Within r2SCAN+rVV10, the reaction N-H* + AlCl3 → N-AlCl2* + HCl (first ligand exchange) on TiN(111) surface with every next-layer N site occupied by NH (0.93 nm² supercell) is found to have an Al-N bond length of the newly formed bond in the product of 1.86 Å.